crystal  space group  theory  result
InMnPbCl5  C2/c, no. 15  r2SCAN+SOC  orbital moments (spins along [1 0 0.08], Mn) 0.005 μB; orbital moments (spins along b, Mn) 0.005 μB
Mn2Pd6Cu  P42/mnm  r2SCAN+SOC  orbital moments (spins along c, Mn) 0.018 μB; orbital moments (spins along a, Mn) 0.016 μB
RhFe2Si  P4mm, no. 99  r2SCAN+SOC  orbital moments (spins along c, Rh) 0.011 μB; orbital moments (spins along a, Rh) 0.013 μB
C24H18Cl4Mn2N12  P-1  r2SCAN+SOC  orbital moments (spins along [−0.35 1 −0.95], Mn) 0.003 μB; orbital moments (spins along [1 0.68 0.07], Mn) 0.002 μB
IrCoMn4Si2  P-4m2, no. 115  r2SCAN+SOC  orbital moments (spins along c, Co) 0.032 μB; orbital moments (spins along a, Co) 0.042 μB
Ni7Mn2Y3  R-3m, no. 166  r2SCAN+SOC  orbital moments (spins along c, Mn) 0.005 μB; orbital moments (spins along a, Mn) 0.018 μB
TaMnO4  C2/m, no. 12  r2SCAN+SOC  orbital moments (spins along [1 0 0.05], Mn) -0.026 μB
TiTa3Fe4  P4/mmm  r2SCAN+SOC  orbital moments (spins along [110], Ti) -0.025 μB
CoFeSrGe2  I-4m2, no. 119  r2SCAN+SOC  orbital moments (spins along c, Fe) 0.053 μB
Ga3CoHf3Ge2  P-62m, no. 189  r2SCAN+SOC  orbital moments (spins along c, Hf) -0.060 μB; orbital moments (spins along a, Hf) -0.021 μB
Cr3PtN  P-4m2  r2SCAN+SOC  orbital moments (spins along c, Pt) -0.012 μB; orbital moments (spins along a, Pt) 0.002 μB
C15 Ru2Th  -  r2SCAN+SOC  orbital moments (spins along [1 −1 −1], Ru) 0.019 μB; orbital moments (spins along [110], Th) 0.002 μB; orbital moments (spins along [110], Ru) 0.017 μB
CrTlBr4  C2/c, no. 15  r2SCAN+SOC  orbital moments (spins along [0.74 0 1], Cr) 0.019 μB
AlFe14V  Cmmm, no. 65  r2SCAN+SOC  orbital moments (spins along c, Al) -0.002 μB; orbital moments (spins along a, Al) -0.003 μB
InFe2Sc2  C2/m, no. 12  r2SCAN+SOC  orbital moments (spins along [0.32 0 1], Sc) -0.004 μB; orbital moments (spins along [0.32 0 1], Fe) 0.072 μB; orbital moments (spins along b, Sc) -0.005 μB; orbital moments (spins along b, Fe) 0.055 μB
FeNi4Pt3  Immm  r2SCAN+SOC  orbital moments (spins along b, Fe) 0.080 μB; orbital moments (spins along c, Fe) 0.082 μB
CoCrN2  R3m  r2SCAN+SOC  orbital moments (spins along c, Co) 0.049 μB
Ba3Fe2O5Te  P4/mmm  r2SCAN+SOC  orbital moments (spins along c, Fe) 0.020 μB; orbital moments (spins along a, Fe) 0.022 μB
ScMnGa5  P4/mmm  r2SCAN+SOC  orbital moments (spins along c, Mn) 0.011 μB; orbital moments (spins along a, Mn) 0.012 μB
Ni3Fe  Pmmn, no. 59  r2SCAN+SOC  orbital moments (spins along a, Fe) 0.056 μB; orbital moments (spins along c, Fe) 0.054 μB
Pt6PdNi5  Immm, no. 71  r2SCAN+SOC  orbital moments (spins along b, Pd) 0.013 μB; orbital moments (spins along a, Pd) -0.018 μB
Rh3Mn  Pm-3m, no. 221  r2SCAN+SOC  orbital moments (spins along c, Mn) 0.020 μB; orbital moments (spins along c, Rh) -0.008 μB; orbital moments (spins along [110], Mn) 0.023 μB; orbital moments (spins along [110], Rh) 0.000 μB
Ni2PtIn  P4/mmm  r2SCAN+SOC  orbital moments (spins along c, Ni) 0.032 μB; orbital moments (spins along c, In) -0.001 μB; orbital moments (spins along a, Ni) 0.013 μB; orbital moments (spins along a, In) 0.002 μB
TiNi3Pt4  I4/mmm  r2SCAN+SOC  orbital moments (spins along c, Ti) -0.023 μB; orbital moments (spins along c, Pt) 0.045 μB; orbital moments (spins along a, Ti) -0.012 μB; orbital moments (spins along a, Pt) 0.049 μB